We ran PBE on a (110)-oriented surface of GdScSi2 (space group Amm2, no. 38) (film thickness 8.4 Å) and found that its workfunction is 3.59 eV.
We ran rVV10 on BiS3Sb (space group C2/m, no. 12) and found that its enthalpy of formation is -0.38 eV atom⁻¹.
When As4Co3HfIr3 (space group Amm2, no. 38) is calculated with PBE, the mass per unit volume is 12.78 g/cm³, the average nearest-neighbor distance is 2.410 angstrom, the a-axis lattice constant is 3.697 angstrom, the length of lattice vector b is 7.102 angstrom, the lattice parameter c is 12.19 angstrom and the average distance from Co to its 2 nearest neighbors is 2.356 angstrom.
We ran MACE-MPA-0 (machine-learned potential) on Al4BaSi4Zr (space group P2/m, no. 10) and found that its θD from the mean sound velocity is 377.1 K.
We ran PBEsol on a (11-20)-oriented surface of MoP2Zr (space group P-6m2, no. 187) (film thickness 4.9 Å) and found that its near-Fermi-level density of states (DOS, window half-width ≈ 0.2 eV) is 0.520 states/eV per atom.
When a (100)-oriented surface of C3Ge2Si5 (space group C2, no. 5) (film thickness 3.8 Å) is calculated with r2SCAN (remark: doubtful: the cells may differ in a second way, such as a distortion that only some of them made, so their differences needn't come from the stated change), the calculated bandgap is 0.00 eV.
We ran r2SCAN on Hf2Zr2NbC3N2 (space group Imm2) and found that its near-Fermi-level density of states (DOS, window half-width ≈ 0.4 eV) is 0.265 states/eV per atom and its enthalpy of mixing ΔH_mix from the Imm2 end members Hf4NbC3N2 and Zr4NbC3N2 is 1.497 meV/atom.
When a (11-20)-oriented surface of PtSeTe (space group P3m1, no. 156) (film thickness 11.8 Å) is calculated with r2SCAN (remark: doubtful: it includes the strain energy of another functional's geometry), the surface energy is 0.89 J/m2.
When an isolated sheet of GaInSeTe (space group R3m, no. 160) (3L) is calculated with PBEsol, the conduction-band effective mass is 0.13 m₀.
We ran PBEsol on GaInNSb (space group R3m, no. 160) and found that its a-axis lattice constant is 3.879 angstrom, its lattice parameter c is 19.74 angstrom, its mass per unit volume is 6.203 g/cm³, its average nearest-neighbor distance is 2.182 angstrom and its minimum atomic pair distance r_min is 1.929 angstrom.
When a (11-20)-oriented slab of GaLiS2 (around 8 Å in thickness, indices relative to the ordered structure's axes, outermost S exchanged for Se) is calculated with PBE0@PBE, the calculated smallest direct gap is 3.772 eV.
Measurements on CoSi (P213) find a work function of 4.87 eV (polycrystal). We ran PBEsol on a (001)-oriented surface of B20 CoSi (space group P2_13, no. 198) (film thickness 8.8 Å) and found that its workfunction is 4.58 eV.
We ran r2SCAN+D3(BJ) on BiSb5Te9 (space group Cm) and found that its calculated smallest direct gap is 0.352 eV.
When the In_Mo defect in a sheet of MoS4W (in-plane strain εxx = εyy = +1%, 16.7% In) is calculated with PBE, the conduction band minimum below the vacuum level is 5.22 eV.
We ran PBEsol on the Ge_As defect in AlAsInSb (space group R3m, no. 160) (sublattice concentration 1/7) and found that its a-axis lattice constant is 4.272 angstrom, its lattice parameter c is 21.54 angstrom, its doped-site bond distance d_avg, averaged over the 4 nearest neighbours is 2.534 angstrom and its ΔV/V (per-atom volumes) is -0.615 %.
We ran PET-OMat-S+D3(BJ) (machine-learned potential) on Bi4GeSnTe8 (space group Cm, no. 8) and found that its average volume per atom is 32.5 A^3/atom.
We ran PBEsol on Si4TaTi (space group F222, no. 22) and found that its enthalpy of formation is -0.63 eV atom⁻¹.
We ran r2SCAN on the O_N defect (next to 1 Al, 4 In and 1 Sc) in AlIn2N6Sc3 (space group Cm, no. 8) (with 16.7% oxygen) and found that its a-axis lattice constant is 16.46 angstrom, its length of lattice vector b is 3.186 angstrom, its lattice parameter c is 5.509 angstrom, its doped-site bond distance d_avg, averaged over the 6 nearest neighbours is 2.318 angstrom and its ΔV/V (per-atom volumes) is 0.266 %.
When MoReNi4 (space group C2/m) is calculated with PBE, the enthalpy of formation is -0.06 eV atom⁻¹.
We ran HSE06 on a neutral S-on-Pb antisite in galena (PbS) (space group Fm-3m) (32-atom cell) (remark: doubtful) and found that its total spin magnetic moment of the cell is 2 Bohr magnetons.
When SSe5 (space group C2, no. 5) is calculated with rSCAN (remark: doubtful: it includes the strain energy of another functional's geometry), the mixing energy relative to Se and S in the P3121 structure is 12.59 meV/atom.
We ran MACE-MPA-0 (machine-learned potential) on the neutral v_O defect (site 5 of 8) in Cd3MgO8Zn4 (space group P3m1, no. 156) (48-atom supercell, elemental reference states) and found that its E_form is 3.69 eV.
Experiment gives bulk PbTe (cubic, Fm-3m) a band gap of 0.31 eV (298 K). When a (001)-oriented surface of rock-salt PbTe (space group Fm-3m, no. 225) (film thickness 19.3 Å) is calculated with HSE06@PBE, the calculated bandgap is 1.34 eV.
We ran PBEsol on a (110)-oriented surface of LiZn (space group Pm-3m, no. 221) (film thickness 4.3 Å) and found that its workfunction is 3.00 eV.
We ran MACE-MPA-0 (machine-learned potential) on GaInSb2 (space group Pmn2_1, no. 31) and found that its θD from the mean sound velocity is 205.9 K.
When a (010)-oriented surface of Bi2Sb2SeTe5 (space group Cm, no. 8) (film thickness 8.6 Å) is calculated with PBEsol, the surface energy is 0.42 J/m2.
We ran PBE on AgAlSSe (space group R3m, no. 160) ((0001) biaxial strain ε∥ = +3%, ordered-cell indexing) and found that its a-axis lattice constant is 4.208 angstrom and its lattice parameter c is 19.56 angstrom.
When the C_N defect (site 5 of 8) in GeN8Si5 (space group Pm, no. 6) (sublattice concentration 1/16) is calculated with PBEsol, the total spin magnetic moment of the cell is 0.999 Bohr magnetons and the maximum atom-resolved spin moment is 0.341 Bohr magnetons.
We ran SevenNet-0 (machine-learned potential) on the neutral Ge_Si defect (site 2 of 5) in Ge2Si5 (space group C2/m, no. 12) (supercell size: 42 atoms, chemical potential limit: Si-rich) and found that its E_form is 0.00 eV.
When LaO9P3 (space group C222_1, no. 20) is calculated with r2SCAN, the calculated maximum bandgap in the neighbourhood of the Fermi energy is 5.694 eV and the calculated gap between the highest occupied and lowest unoccupied levels is 5.694 eV.
When a neutral Pt vacancy (next to 6 S) in a sheet of Pt4SeS7 (36-atom cell) is calculated with HSE06@PBE, the calculated maximum bandgap in the neighbourhood of the Fermi energy is 1.466 eV and the calculated gap between the highest occupied and lowest unoccupied levels is 0.418 eV.
When the (001) surface of PtCuAl2 (space group P21) (9.6 Å film) is calculated with AM05, the workfunction is 4.33 eV.